Hf₂Sn₃S₄Se₆ (space group P3m1) by HSEsol → calculated maximum bandgap in the neighbourhood of the Fermi energy 1.029 eV, calculated ε(lowest unoccupied) − ε(highest occupied) 1.029 eV